DFT results

| compound | symmetry | case | expt. | method | remark | result |
|---|---|---|---|---|---|---|
| Ga4NPSbAs | I-4, No. 82 | - | - | PET-OMat-S (machine-learned potential) | - | bulk modulus B 75 GPa |
| BaInGe | C2/m | - | - | DFT-HSE06 | doubtful: it includes the strain energy of another functional's geometry | E_f -0.57 eV atom⁻¹ |
| CoSiSO2 | Pmc2_1, No. 26 | at 4 GPa | - | HISS | - | net spin moment 0.20 μ_B/atom |
| CuHg2GaSe4 | I-4 | - | - | ωB97X | - | calculated minimum direct band gap 4.482 eV |
| Hg2Zn5STe6 | R3m, No. 160 | - | - | PET-OMat-S (machine-learned potential) | - | average volume per atom 30.2 A^3/atom |
| cubic Laves phase LaIr2 | - | - | band gap 0 eV (a metal, no gap) | vdW-DF-C09 | - | calculated energy gap 0.00 eV |
| LiNbO3 | P4mm | - | LiNbO3 (R3c): smallest direct gap 3.9 eV (single crystal, 298 K, direct transition) | AM05 | - | calculated minimum direct band gap 2.620 eV |
| MgScTiCSn | Pmmm, No. 47 | - | - | DFT (LDA) | - | average volume per atom 15.9 A^3/atom |
| LiZrNO | P-6m2 | - | - | DD-RSH-CAM | - | calculated energy gap 3.28 eV |
| Co2PdSn4 | R-3m, No. 166 | - | - | DFT-HSE06 | - | E_f -0.03 eV atom⁻¹ |
| IrRu7 | Fm-3m, No. 225 | on the lattice of IrPt7 | - | DFT-HSE06 | - | electronic density of states near the Fermi level (within about 0.2 eV) 0.929 states/eV per atom |
| Cs2AuCuSe2 | C2/m, No. 12 | - | - | DFT (LDA) | - | calculated energy gap 1.27 eV |
| La3Y2LuSb3As3 | Cm | - | - | r2SCAN+rVV10 | - | average volume per atom 29.1 A^3/atom |
| D03 Fe3Al | - | +3.6% biaxial strain in the (111) plane, other dimensions held | unstrained Fe3Al (Fm-3m): saturation moment per atom 1.3 μB | DFT (LDA) | - | net spin moment 1.63 μ_B/atom |
| MgCd2STe2 | Cm, No. 8 | - | - | DFT-r2SCAN | - | E_f -0.82 eV atom⁻¹ |
| BeZnGe2As4 | I-42m, No. 121 | - | - | PBEsol+D3(BJ) | doubtful: it includes the strain energy of another functional's geometry | E_f -0.08 eV atom⁻¹ |